First-principles data

Compound  Symmetry  Case  Theory  Remark  Vacuum work function [eV]
Co2NiCu  I-4m2  (100) surface, 7.0 Å film  HSE06  doubtful: the run may have ended in a false, metastable or unconverged electronic or spin state  4.26
Ca3Ni4In4  -  (001) film, about 8 Å thick (on the ordered crystal's own axes), with Tl for the outermost In  PBEsol  -  4.09
TeAsCl  P3m1, No. 156  sheet, 3 layers thick  r2SCAN+D3(BJ)  doubtful  3.27
Ni4InSb(110) surface  Cmcm, No. 63  thickness t = 10.9 Å  r2SCAN  -  4.44
PtCu2Al2(11-20) surface  P3m1, No. 156  thickness t = 6.1 Å  r2SCAN+SOC  -  4.68
MgLaPd(10-10) surface  P-62m, No. 189  thickness t = 13.2 Å  HSE06  -  2.68
Cr4InAlC2(11-20) surface  P-6m2, No. 187  thickness t = 7.2 Å  r2SCAN  doubtful  4.13
Co3Ag2Cu2  R3m  (11-20) surface, 5.2 Å film  r2SCAN  -  4.27